{"formula": "tetragonal In3GaSb4", "sg": "I-42m, tetragonal", "xc": "r²SCAN+rVV10", "lattice thermal conductivity in its best direction at 300 K by the Boltzmann equation in r2SCAN [W/(m K)]": 11.94}